Formula & Symmetry & Functional & Remark & E$_f$ [eV/atom] & observed \\
\hline
Cu$_2$STe$_3$Tl$_2$ & C2 & optB88-vdW & - & -0.16 & - \\
As$_3$B$_2$In$_4$Sb$_3$ & P3m1 & optB88-vdW & doubtful: it includes the strain energy of another functional's geometry & 0.34 & - \\
MoWC2 & P-1 & PET-OMat-S (machine-learned potential) & - & 0.27 & - \\
Cl$_4$InK$_2$Tl & P2/m & GGA-PBEsol & - & -1.43 & - \\
KBaSeCl & P4/mmm & LDA & - & -2.05 & - \\
MgCdSTe & R3m & HSE06 & - & -0.96 & - \\
Ag$_2$InPt & I$\bar{4}$m2 & LDA & doubtful: it relaxed to a cell whose proportions differ from the given one's by over 8% & -0.20 & - \\
La$_4$MgZn & P4/mmm & AM05 & - & -0.10 & - \\
Ti2MoB6 & P6/mmm & GGA-PBEsol & - & -0.90 & - \\
CuMg$_2$Sc & I4/mmm & PET-OMat-S (machine-learned potential) & - & -0.13 & - \\
GaLaZn$_3$ & I4mm & GGA-PBEsol & - & -0.44 & - \\
TiO2 & I4/mmm & WC & doubtful: it includes the strain energy of another functional's geometry & -3.11 & TiO2 (rutile, P42/mnm): formation enthalpy -945 kJ/mol (298.15 K) \\